Computed values

rutile-type IrO₂, neutral O vacancy (V_O), 24-atom cell by LDA -> density of states N(E) averaged over approximately E_F ± 0.4 eV 0.486 states/eV per atom
gamma AlTi, Al-site As (As_Al), 1 in 16 by r²SCAN -> density of states N(E) averaged over approximately E_F ± 0.4 eV 0.754 states/eV per atom